Computed values

Calculations on Si substituting for Hf at the (-111) twin boundary in monoclinic HfO2 (substituting on the most compressed Hf site, charge 0, one solute atom per 1.32 nm²) with r²SCAN (remark: not checked against measurements) yield an energy change on moving the solute from a substitutional site in bulk HfO<sub>2</sub> to the segregation site of -0.65 eV.